trigonal Ge6SSeTe4 in P3m1, #156, -3% equibiaxial strain in (0001), other strain components zero by rVV10 -> calculated min. direct gap 0.687 eV
SrPdH4 in Immm, +1.5% shear strain between [001] and [100] by HSEsol -> calculated min. direct gap 3.173 eV, strain energy 0.093 meV per atom, shear stress τ 0.167 GPa
tetragonal BeMgCd2Te4 in P-42m, #111, -0.8% equibiaxial strain in (001) by DFT-r2SCAN -> calculated min. direct gap 2.018 eV
GeSb2Se4 in R-3m by HISS+SOC -> calculated min. direct gap 0.446 eV
rhombohedral ScLiSTe in R-3m, #166 by DFT (LDA) -> calculated min. direct gap 1.407 eV
MgCN2 in R-3m, +0.75% biaxial strain in the (0001) plane by DFT (LDA) -> calculated min. direct gap 4.413 eV
SrPb2Te3 in P-3m1 by MS0 -> calculated min. direct gap 1.349 eV
rhombohedral tellurium disulfide in R-3m, #166 by DFT (LDA) -> calculated min. direct gap 0.205 eV
Ba2H3Br in P-3m1, +1.5% shear strain between [11-20] and [1-100] by DFT-r2SCAN -> calculated min. direct gap 3.061 eV
cubic Rb2PbZnF6 in Fm-3m, #225 by BEEF-vdW -> calculated min. direct gap 4.875 eV
orthorhombic SrScAlTeSe3 in Aem2, #39 by DFT-HSE06 -> calculated min. direct gap 2.996 eV
tetragonal ordered Cd0.2Hg0.4Zn0.4Se in I-4m2, #119, at the lattice parameters of MgHg2Zn2Se5 by GW (G0W0@r2SCAN) -> calculated min. direct gap 0.889 eV